| Compound | Symmetry | Functional | Remark | Result | experiment |
|---|---|---|---|---|---|
| CaZn2N2 | P-3m1 | PBE0 | - | mean atomic volume 12.3 Å³ per atom | - |
| paraguanajuatite (bismuth selenide) | - | LAK | - | elastic stiffness coefficient c33 27.4 GPa; elastic stiffness coefficient c44 10.8 GPa; elastic stiffness coefficient c66 26.7 GPa | - |
| Sr-122 | I4/mmm | rVV10 | the same as without the splitting, since it is a metal in rVV10 | highest Γ-point phonon frequency including LO-TO splitting 273 cm-1 | - |
| lead chromate | P21/c | B3LYP | - | ΔHf -1.67 eV/atom | formation enthalpy -225.2 kcal/mol (single crystal, 298 K) |